## monoclinic ZrO₂(1̄11), hydroxylated (4.5 bridging OH per nm²), HfCl4 adsorbed on a full inhibitor layer of trimethoxy(propyl)silane (bound by Si(nPr)(OMe)3 + H* → SiC5H13O2* + CH4O; 2.3 per nm²), less one molecule per cell,, 1.33 nm² cell
r2SCAN+rVV10 results
closest Cl···Zr contact, Cl of the molecule to Zr of the surface: 2.65 angstrom
closest Hf···O contact, Hf of the molecule to O of the surface: 2.08 angstrom
precursor Hf height above the top non-hydrogen atom of the undisturbed layer: -3.2 angstrom
adsorbate net charge from Bader analysis: -0.12 e